{"formula": "MgAl2O4 (magnesium aluminium oxide)", "sg": "R-3m", "xc": "DFT-r2SCAN", "formation energy from the elements [eV/atom]": -3.09, "lab value": "MgAl2O4 (spinel, Fd-3m): formation enthalpy = -2299.1 kJ/mol (298.15 K, about 15% inversion)"}